First-principles data

MgSnO₃ in P2₁/c, no. 14 was studied in r2SCAN meta-GGA, where its rigidity modulus equals 90 GPa and its Young modulus equals 228 GPa.